First-principles data

According to DFT (LDA), In substituting for Ge (4-fold site) in Ge3Si3N8 (space group Imm2) (1 in 6) has a substitution energy of 2.94 eV.
According to DFT-PBEsol, InSe (space group Pnnm) has a formation energy per atom of -0.47 eV atom⁻¹. Measurements on InSe (phase not stated) find a formation enthalpy of -28 kcal/mol (298 K).
At the DFT-PBE level, the point defect Mo_Ta in β-NOTa (space group P2_1/c) (1 of 8 replaced) shows a lattice parameter a of 5.003 Å, a b lattice parameter of 5.048 Å, a unit cell dimension c of 5.216 Å, a mean distance between the dopant and its 7 nearest neighbours of 2.086 Å and a volume change per atom of -0.537 %.
At the DFT-PBE level, MgO5Zn4 (space group Cm) (remark: doubtful: it includes the strain energy of another functional's geometry) shows a formation energy per atom of -1.65 eV atom⁻¹.
According to DFT-PBE, the (110) surface of GaMgRuZr (space group F-43m) (thickness t = 4.5 Å) (remark: doubtful: it includes the strain energy of another functional's geometry) has a specific surface energy of 1.38 J/m^2.
At the vdW-DF-C09 level, the (001) surface of Co2Fe2Ni (space group C2/m) (thickness t = 10.9 Å) shows a D(E) averaged from about 0.2 eV below to about 0.2 eV above EF of 1.136 states/eV per atom, a spin polarization near EF of -67.37 % and a maximum spin magnetic moment on a single atom of 3.018 μ_B.
At the PET-MAD-S 1.6+D3(BJ) (machine-learned potential) level, the (010) surface of SSb2Te2 (space group C2/m) (thickness t = 8.3 Å) shows a specific surface energy of 0.28 J/m^2.
According to DFT-r2SCAN, C49-Si2Ti (remark: doubtful: it includes the strain energy of another functional's geometry) has a formation energy per atom of -0.54 eV atom⁻¹. In the lab, Si2Ti (orthorhombic, Fddd) shows a formation enthalpy of -42.9 kcal/mol, or -0.62 eV/atom.
According to PET-OMAD-S (machine-learned potential), Pb2SSe (space group Cm) has a formation energy per atom of -0.49 eV atom⁻¹.
At the DFT-PBEsol level, alpha-quartz BeF2 shows a calculated bandgap of 8.33 eV.
According to DFT-r2SCAN, a neutral Sb-on-Mn antisite in MnPtSb (space group F-43m) (24-atom cell, from the pure elements) (remark: doubtful: it includes the strain energy of another functional's geometry) has a formation enthalpy of 1.51 eV.
At the DFT-r2SCAN level, GeN4SiSn (space group P2_1/m) shows a lattice parameter a of 8.094 Å, a b lattice parameter of 3.119 Å, a unit cell dimension c of 8.196 Å and a β (conventional cell) of 118.7 °.
According to DFT-PBE, the (11-20) surface of CdCrSTe (space group P3m1) (thickness t = 3.8 Å) has an electron affinity χ of 4.22 eV.
At the DFT-PBEsol level, the (010) surface of MgP2Si (space group Pna2_1) (thickness t = 12.1 Å) shows a nearest-neighbor distance averaged over all atoms of 2.285 Å, a vertical distance between the film's topmost and bottommost nuclei of 10.89 Å and a shortest interatomic contact of 2.119 Å.
According to DFT-PBEsol, the (100) surface of BCoRe (space group Pnma) (thickness t = 8.3 Å) has a vacuum work function of 5.39 eV.
According to DFT-PBE, the (110) surface of Heusler ScCu2In (space group Fm-3m) (6.7 Å film) has a vacuum work function of 4.07 eV.
At the DFT-PBEsol level, N5Sc4Y (space group C2/m) shows a shortest interatomic contact of 2.188 Å.
At the DFT-PBE level, the point defect Vac_W⁰ (site 2 of 4) in S5Se3W4 (space group Pm) (24-atom simulation cell, with respect to the elemental phases) (remark: doubtful: it includes the strain energy of another functional's geometry) shows a formation enthalpy of 4.49 eV.
At the DFT-PBEsol level, the (11-20) surface of AlB2P2As (space group P3m1) (6.7 Å film) shows a calculated lowest direct band-gap energy E_dir of 0.520 eV.
At the DFT-HSE06 level, the (010) surface of Al4AsPSb2 (space group Cm) (thickness t = 10.4 Å) shows an electron affinity χ of 4.26 eV.
According to r2SCAN+rVV10, a sheet of 3R-MoSe2 (space group R3m) (3 layers) (remark: doubtful) has an E_vac − E_VBM of 5.22 eV.
According to DFT-PBE, the point defect Vac_Ti⁰ in AlGaTi2 (space group Pmmm) (32-atom simulation cell, with respect to the elemental phases) has a formation enthalpy of 1.74 eV.
At the DFT-PBEsol level, the point defect O_i⁰ in AlInO6Zn3 (space group R3m) (supercell size: 33 atoms) shows a greatest distance moved by any host atom of 0.752 Å.
At the DFT-PBEsol level, AlGaSb2 (space group Cm) shows a V/N of 29.0 Å^3/atom.